{"formula": "Ra2CdWO6", "sg": "Fm-3m", "xc": "r2SCAN shifted to the HSE06 gap", "optical absorption edge at 10 μm⁻¹ (direct transitions only) [eV]": 4.96, "589 nm absorption coefficient due to k-conserving transitions [per μm]": 0.00, "photovoltaic efficiency limit of a 0.5 μm film from direct optical transitions [%]": 0.0}
{"formula": "cubic perovskite MgAgF3", "xc": "r2SCAN shifted to the HSE06 gap", "optical absorption edge at 10 μm⁻¹ (direct transitions only) [eV]": 6.52, "589 nm absorption coefficient due to k-conserving transitions [per μm]": 0.00, "photovoltaic efficiency limit of a 0.5 μm film from direct optical transitions [%]": 0.0}